First-principles data

| formula | case | functional | remark | average O–Ir ICOHP of added O bonded to 3 Ir [eV] | mean O-Ir bond order (ICOBI) for added O bonded to 3 Ir |
|---|---|---|---|---|---|
| Ir(111) surface carrying 11.8 adsorbed oxygen atoms per nm², with no termination before adsorption | surface area of 0.76 nm² per cell | r2SCAN+rVV10 | a rebuilt layer, which a real surface needn't reach; from a provisional projection | -3.36 | 0.43 |